Simulation summary

Within WC, BaCoNi3O8 (R-3m) is found to have a magnetic moment per atom of 0.07 Bohr magnetons per atom. Fe2Pt3Pd2 (C2/m) (spins up-up-down) was studied in PBEsol, where its calculated band-gap energy equals 0.00 eV. WPb3S4Se4 (R3m) (on the lattice of WSn3S4Se4) was studied in PBEsol, where its reflectance at 589 nm equals 39.12 %, its RI at 589 nm equals 2.249, its k at 589 nm equals 2.055, its RI at 193 nm equals 1.451 and its k at 193 nm equals 2.236. Within HSE06, LaYMn2Al6 (Fm-3m) is found to have a calculated band-gap energy of 0.00 eV.